Calculated properties

Calculations on a (101)-oriented NbW3Mo2 surface in P4/mmm, tetragonal (t_film = 12.0 Å) with SG4 yield an electron work function of 3.9 eV.

With hybrid DFT (HSE06), we obtain for a neutral Ga vacancy in Sc3NiGa3Si2 in P31m (27-atom cell, from the pure elements) (remark: doubtful: it includes the strain energy of another functional's geometry) an E_form of 1.3 eV.

With BEEF-vdW, we obtain for a (010)-oriented Ta3Mo surface in P21/m, monoclinic (t_film = 9.2 Å) an electron work function of 4.9 eV.

Calculations on a (11-20)-cut slab of Pt2Zn4AlSi (~10 Å thick, indexed on the ordered crystal's axes, outermost Pt replaced by Rh) with DFT (r2SCAN) yield a calculated VBM–CBM gap of 0.0 eV.

With DFT (PBEsol), we obtain for the (11-20) surface of VMo2CrN4 in P3m1 (6.9 Å film) a specific surface energy of 2.9 J/m^2.

With PBEsol+SOC, we obtain for the (001) surface of PuSb in Fm-3m (15.3 Å film) a calculated VBM–CBM gap of 0.0 eV.

Calculations on Mn8Co in I4/mmm, tetragonal with MEAM (force field) (remark: not the ground state) yield a lowest optical-branch frequency at the BZ center (negative for an imaginary mode) of 122.2 cm⁻¹.

Calculations on a (100)-oriented Ta3W2Mo surface in P2/m, monoclinic (t_film = 8.4 Å) with hybrid DFT (HSE06) yield a calculated VBM–CBM gap of 0.0 eV.

With DD-RSH-CAM, we obtain for a neutral He interstitial in KAs4O6Br in P6/mmm (36-atom cell) a calculated largest spacing between adjacent energy levels near the Fermi level of 5.681 eV and a calculated energy of the lowest unoccupied state relative to the highest occupied state of 5.681 eV.

With hybrid DFT (HSE06), we obtain for Na9Ta2VTe12 in P3m1, trigonal a ρ of 4.651 g/cm3, an average nearest-neighbor distance of 2.829 Å, a lattice constant a of 11.35 Å, a lattice constant c of 6.878 Å, a mean bond length at the V site for 4-fold coordination of 2.498 Å and a mean bond length at the Ta site for 4-fold coordination of 2.616 Å.

With hybrid DFT (HSE06), we obtain for YFeAl4 in Pmma a calculated VBM–CBM gap of 0.0 eV.

Calculations on CrCoTe2Br2 in P-1 with TASK yield a net magnetization of 0.7 μ_B/atom.

With DFT (r2SCAN), we obtain for La6Ag6BiSb5 in P321, trigonal (middle one of the dopant pairs) a minimum Bi–Bi separation of 6.725 Å.

With r2SCAN+D3(BJ), we obtain for a free-standing 2D crystal of Mn2CoO6 in P-31m, trigonal (1 monolayer) an average nearest-neighbor distance of 1.880 Å, a separation of the outermost nuclei along the surface normal of 1.895 Å and a lattice constant a of 4.899 Å.

Calculations on a Mo dopant on a Ge site (MoGe) in chalcopyrite magnesium germanium arsenide (substituted fraction x = 1/8) with DFT-LDA yield a calculated largest spacing between adjacent energy levels near the Fermi level of 0.573 eV and a calculated energy of the lowest unoccupied state relative to the highest occupied state of 0.000 eV.

With DFT (PBEsol), we obtain for a neutral Cu vacancy (VCu) in Ca4IrCu in C2/c, monoclinic (vs. pure elements, 24 atoms/cell) an E_form of 0.1 eV.

With DFT (PBEsol), we obtain for a neutral Ti-on-Au antisite in TiPtAu in I4mm (27-atom cell) an electronic density of states near the Fermi level (within about 0.4 eV) of 0.695 states/eV per atom.

With B1WC, we obtain for a P dopant on a N site (PN) in chalcopyrite zinc tin nitride (substituted fraction x = 1/16) a calculated largest spacing between adjacent energy levels near the Fermi level of 0.776 eV and a calculated energy of the lowest unoccupied state relative to the highest occupied state of 0.776 eV.

Calculations on Ru4CoNi3Al8 in I4/mmm, tetragonal with DFT (r2SCAN) yield a formation energy per atom of -0.8 eV per atom.

With DFT (r2SCAN), we obtain for MgWRh2 in P4/mmm a V/N of 15 Å^3/atom.

With DFT (r2SCAN), we obtain for an In dopant on a Cd site (InCd) (site 1 of 2) in Cd2HgTe3 in Pmn21, orthorhombic (substituted fraction x = 1/8) a lattice constant a of 4.665 Å, a lattice parameter b of 14.02 Å, a lattice constant c of 6.584 Å, a mean distance between the dopant and its 4 nearest neighbours of 2.892 Å and an atomic volume change ΔΩ/Ω_0 of 1.598 %.

With DFT (r2SCAN), we obtain for V4Co3Ru in Im-3m, cubic a V/N of 12 Å^3/atom.

With optB88-vdW, we obtain for a (11-20)-oriented MgZn2O3 surface in P-3m1, trigonal (t_film = 9.0 Å) (remark: doubtful: it includes the strain energy of another functional's geometry) a specific surface energy of 2.1 J/m^2.

With DFT-LDA, we obtain for Y3AuZn2 in P4/mmm, tetragonal a V/N of 21 Å^3/atom.